{"formula": "LuVO3", "sg": "Pnma", "xc": "DFT-r2SCAN", "theoretical density [g/cm3]": 8.36, "E_compound − E_competing phases [meV/atom]": -14, "energy of cohesion [eV/atom]": 6.77}
{"formula": "CrAl2FeO6", "sg": "R3, #146", "xc": "r²SCAN+U", "Debye velocity vD [km s⁻¹]": 5.86, "fastest elastic wave speed in any crystal direction [km s⁻¹]": 9.75, "minimum sound velocity over all directions [km s⁻¹]": 4.87, "acoustic impedance Z (polycrystal) [MRayl]": 43.5, "Cahill's glass limit of the phonon thermal conductivity at 300 K [W/m-K]": 1.66}
{"formula": "Co3Se2S", "sg": "Pmmn, #59", "case": "non-spin-polarized", "xc": "DFT-r2SCAN", "average volume per atom [Å^3/atom]": 18}
{"formula": "Bi2Sn7Pt3", "sg": "P3m1, #156", "xc": "DFT-r2SCAN", "net magnetic moment μ [Bohr magnetons per atom]": 0.0}
{"formula": "Fe2CaSe4", "sg": "Cccm, #66", "xc": "r²SCAN linear response, Monte Carlo", "Néel temperature from linear-response theory [K]": 527}
{"formula": "SmNa3Br6", "sg": "R-3, #148", "xc": "r²SCAN+rVV10", "theoretical density [g/cm3]": 3.75, "E_compound − E_competing phases [meV/atom]": 36}
{"formula": "cubic BiLi3", "expt.": "density = 4.98 g/cm³ (cubic)", "xc": "r²SCAN+rVV10", "theoretical density [g/cm3]": 5.13, "E_compound − E_competing phases [meV/atom]": -72}
{"formula": "CrMnLiF6", "sg": "P312, #149", "expt.": "CrMnLiF6 (phase not stated): saturation moment per atom = 0.456 μB (4.2 K)", "xc": "DFT-r2SCAN", "maximum local moment m_max [μB]": 4.26, "spontaneous magnetization [T]": 0.23, "energy of the lowest non-ferromagnetic order relative to the ferromagnetic state [meV per magnetic atom]": -5}
{"formula": "OsW3Sc2", "sg": "R-3m, #166", "xc": "DFT-r2SCAN", "formation energy [eV/atom]": -0.1}
{"formula": "Pb2LiNaF6", "sg": "P3, #143", "xc": "r²SCAN+rVV10", "average volume per atom [Å^3/atom]": 14}
{"formula": "AcLiTeF2", "sg": "R-3m, #166", "xc": "r²SCAN with spin-orbit coupling", "r²SCAN spin-splitting energy ΔE at the VBM [meV]": 0.000, "Rashba parameter at the VBM (r2SCAN) [eV Å]": 0.00, "r²SCAN spin-splitting energy ΔE at the CBM [meV]": 0.000, "Rashba parameter at the conduction band minimum (r2SCAN) [eV Å]": 0.00, "r2SCAN VBM valley splitting [meV]": 0.000}
{"formula": "MnCoS2", "sg": "I-42d, #122", "xc": "DFT-HSE06", "calculated Eg [eV]": 2.3}